Calculated properties

At the r2SCAN+rVV10 level, AlSCl (R3m) shows a calculated lowest direct band-gap energy E<sub>dir</sub> of 4.462 eV.

At the hybrid DFT (HSE06) level, BeMg<sub>2</sub>SeTe<sub>2</sub> (Imm2) (-1.2% (010) biaxial strain) shows a calculated lowest direct band-gap energy E<sub>dir</sub> of 2.395 eV, a median optical excitation energy of 6.299 eV, an energy relative to the unstrained structure of 1.964 meV/atom and a mean in-plane normal stress in the tension-positive convention of -0.987 GPa.

According to DFT (PBEsol), BaAl<sub>2</sub>ZrO<sub>6</sub> (P2<sub>1</sub>/c) (under an applied pressure of 5 GPa) has a calculated lowest direct band-gap energy E<sub>dir</sub> of 3.995 eV.

At the DFT (r2SCAN) level, BiSbTe (Pnma) shows a calculated lowest direct band-gap energy E<sub>dir</sub> of 0.183 eV.

According to rVV10, C<sub>14</sub>H<sub>18</sub>Au<sub>2</sub>Cl<sub>4</sub>N<sub>2</sub> (C2/m) (+0.75% (001) biaxial strain) has a calculated lowest direct band-gap energy E<sub>dir</sub> of 1.173 eV.

At the revPBE0 level, Sc<sub>6</sub>SeTe<sub>8</sub> (P3m1) (+2% (0001) biaxial strain) shows a calculated lowest direct band-gap energy E<sub>dir</sub> of 2.509 eV.

At the HSE12s level, Li<sub>3</sub>AuS<sub>2</sub> (R32) shows a calculated lowest direct band-gap energy E<sub>dir</sub> of 4.215 eV and a hole eff. mass (directional harmonic avg.) of 2.597 m0.

At the HSE06+D3(BJ) level, C<sub>6</sub>H<sub>2</sub>Br<sub>2</sub>N<sub>2</sub>O (P2<sub>1</sub>2<sub>1</sub>2<sub>1</sub>) shows a calculated lowest direct band-gap energy E<sub>dir</sub> of 2.860 eV.

At the hybrid DFT (HSE06) level, Li2TlGaSe4 (I-42m) (+4.5% shear strain between [001] and [110]) shows a calculated lowest direct band-gap energy E<sub>dir</sub> of 1.541 eV, a hole eff. mass (directional harmonic avg.) of 0.414 m0, an energy relative to the unstrained structure of 3.049 meV/atom and a τ<sub>shear</sub> of 0.868 GPa.

According to vdW-DF3-opt2, AgAlS<sub>2</sub> (Pna2<sub>1</sub>) has a calculated lowest direct band-gap energy E<sub>dir</sub> of 2.000 eV. Measurements on AgAlS2 (chalcopyrite, I-42d) find a band gap of 3.13 eV.

At the DSH level, C (C2/m) (+1% uniaxial strain along [100]) shows a calculated lowest direct band-gap energy E<sub>dir</sub> of 6.487 eV. Experiment gives unstrained C (diamond, Fd-3m) a smallest direct gap of 7.12 eV (onset of direct absorption, natural diamond, optical absorption).

According to optB88-vdW, BiSF (P6<sub>3</sub>mc) (in the unit cell of BiSeF) has a calculated lowest direct band-gap energy E<sub>dir</sub> of 1.912 eV.

According to evGW0@PBEsol, LiAgAl<sub>2</sub>Sn<sub>2</sub>Se<sub>8</sub> (Imm2) has a calculated lowest direct band-gap energy E<sub>dir</sub> of 0.708 eV and a median optical excitation energy of 5.089 eV.

According to mTASK, Li2SrNb2O7 (I4/mmm) (+1% biaxial strain in the (001) plane) has a calculated lowest direct band-gap energy E<sub>dir</sub> of 3.043 eV.

According to hybrid DFT (HSE06), TlVF<sub>8</sub> (Amm2) (in the unit cell of TlNbF<sub>8</sub>) has a calculated lowest direct band-gap energy E<sub>dir</sub> of 4.150 eV and a median optical excitation energy of 8.473 eV.

According to hybrid DFT (HSE06), InGa5AsSb5 (P3m1) has a calculated lowest direct band-gap energy E<sub>dir</sub> of 0.615 eV.

According to RS-DDH, Mg<sub>2</sub>TeO<sub>5</sub> (Cmcm) has a calculated lowest direct band-gap energy E<sub>dir</sub> of 5.333 eV and a median optical excitation energy of 13.09 eV.

At the vdW-DF level, CaPAsO<sub>6</sub> (P312) (in the unit cell of CaSbAsO<sub>6</sub>) shows a calculated lowest direct band-gap energy E<sub>dir</sub> of 2.608 eV.

According to hybrid DFT (HSE06), Cs3InBr6 (Fm-3m) (on the lattice of Cs3BiBr6) has a calculated lowest direct band-gap energy E<sub>dir</sub> of 3.810 eV.

At the hybrid DFT (HSE06) level, Ba<sub>2</sub>HfSTe<sub>2</sub>Se (Immm) (+0.8% (010) biaxial strain) shows a calculated lowest direct band-gap energy E<sub>dir</sub> of 0.864 eV, an energy relative to the unstrained structure of 1.180 meV/atom and a mean in-plane normal stress in the tension-positive convention of 0.794 GPa.

According to hybrid DFT (HSE06), Pb<sub>2</sub>AlNbO<sub>6</sub> (Fm-3m) has a calculated lowest direct band-gap energy E<sub>dir</sub> of 3.760 eV, a G<sub>Hill</sub> of 98.46 GPa, an E<sub>VRH</sub> of 251.8 GPa, an elastic stiffness coefficient c<sub>11</sub> of 290.1 GPa, an elastic stiffness coefficient c<sub>12</sub> of 139.5 GPa and an elastic stiffness coefficient c<sub>44</sub> of 117.8 GPa.

According to HSE06+D3(BJ), bismuthinite (Bi<sub>2</sub>S<sub>3</sub>) (+1.5% (100) biaxial strain) has a calculated lowest direct band-gap energy E<sub>dir</sub> of 2.085 eV. In experiments on Bi2S3 (Pnma), the smallest direct gap is 1.7 eV (electrodeposited film).

At the rev-vdW-DF2 level, SO3 (Ama2) shows a calculated lowest direct band-gap energy E<sub>dir</sub> of 4.256 eV.

According to r2SCANh, NaZnAs (P6<sub>3</sub>/mmc) has a calculated lowest direct band-gap energy E<sub>dir</sub> of 1.431 eV.

At the hybrid DFT (HSE06) level, ScAgV<sub>2</sub>O<sub>7</sub> (C2) (-2.4% axial strain in the [100] direction) shows a calculated lowest direct band-gap energy E<sub>dir</sub> of 3.599 eV, an energy relative to the unstrained structure of 2.623 meV/atom and an applied uniaxial stress (σ > 0 for tension) of -2.369 GPa.

According to DFT (PBEsol), MgCu<sub>2</sub>SiS<sub>4</sub> (Pmn2<sub>1</sub>) has a calculated lowest direct band-gap energy E<sub>dir</sub> of 1.757 eV. In the lab, it shows a band gap of 3.2 eV (orthorhombic).

According to DFT (r2SCAN), NSe<sub>2</sub> (Im-3) has a calculated lowest direct band-gap energy E<sub>dir</sub> of 0.393 eV.

According to DFT (PBEsol), Pb<sub>2</sub>ZnS<sub>2</sub>Se (Cmc2<sub>1</sub>) (in the unit cell of Cd<sub>2</sub>ZnS<sub>2</sub>Se) has a calculated lowest direct band-gap energy E<sub>dir</sub> of 0.753 eV.

According to evGW0@r2SCAN, ferrocene (C<sub>10</sub>H<sub>10</sub>Fe) (P2<sub>1</sub>/c) (under an applied pressure of 3 GPa) has a calculated lowest direct band-gap energy E<sub>dir</sub> of 4.984 eV.

At the HSE12+SOC level, LiHg<sub>2</sub>AlSe<sub>4</sub> (I-4) shows a calculated lowest direct band-gap energy E<sub>dir</sub> of 2.015 eV, a hole eff. mass (directional harmonic avg.) of 0.371 m0, a G<sub>Hill</sub> of 18.98 GPa, an E<sub>VRH</sub> of 50.09 GPa, an elastic stiffness coefficient c<sub>11</sub> of 62.24 GPa and an elastic stiffness coefficient c<sub>12</sub> of 39.93 GPa.

According to DFT (PBEsol), InAlSb<sub>2</sub> (R3m) (-2% (0001) biaxial strain) has a calculated lowest direct band-gap energy E<sub>dir</sub> of 0.437 eV.

At the PBEsol+D3(BJ) level, TeO2H2 (P4/mmm) (on the lattice of TeO2F2) shows a calculated lowest direct band-gap energy E<sub>dir</sub> of 1.562 eV.